With r2SCAN, we obtain for Pt4ScHfMg2Sr2 (C222, #21) a cell volume per atom of 22.4 Å³/atom.
Calculations on NbScSe4 (C2/m, #12) with LC-ωPBE yield a calculated direct gap E_g,dir of 5.601 eV.
With r2SCAN, we obtain for LaPdZn2Si (Imm2) a DOS within ~0.2 eV of E_F of 0.469 states/eV per atom, a free-carrier plasma energy averaged over all directions of 4.777 eV and a ρ × λ (directional average) of 14.41 10⁻¹⁶ Ω m².
With TM, we obtain for Hf2ZrIn (P4/mmm) a formation energy of -0.14 eV/atom.
Calculations on MgSrS2 (P4/mmm, #123) with DSH yield a calculated direct gap E_g,dir of 3.126 eV.
With PBEsol, we obtain for ordered FrZn0.5Cd0.5I3 (P-3m1, #164) an elastic stiffness constant C44 of -0.78 GPa.
Calculations on Mg2Cd2STe3 (Cm) with r2SCAN yield an a of 14.86 Å, a b-axis lattice constant of 4.467 Å, a lattice constant c of 7.734 Å, a crystallographic density D_x of 4.528 g/cm3, an average distance from each atom to its closest neighbor of 2.661 Å and an angle β between the conventional lattice vectors a and c of 100.4 deg.
With PBEsol, we obtain for ordered Zr2Fe2Al0.5Ga0.5 (C2/m, #12) a cell volume per atom of 15.6 Å³/atom.
Calculations on HfV3Ga2C2 (P3m1) (on the lattice of HfV3Al2C2) with r2SCAN yield an average distance from each atom to its closest neighbor of 2.232 Å and an avg. NN distance at the Ga site (12 neighbors) of 2.891 Å.
With r2SCAN, we obtain for ordered CdGeP1.5Sb0.5 (C2, #5) a cell volume per atom of 24.5 Å³/atom.
With mBEEF, we obtain for AlLiRb2F6 (P-3m1, #164) a cell volume per atom of 14.9 Å³/atom.
With AM05, we obtain for Cd2GeO4 (I-42m, #121) an elastic stiffness constant C13 of 54.72 GPa, an elastic stiffness constant C33 of 50.89 GPa, an elastic stiffness constant C44 of 18.50 GPa, a ν (Hill average) of 0.388, a polycrystalline P-wave velocity of 3.841 km s⁻¹ and a polycrystalline shear wave velocity of 1.641 km s⁻¹.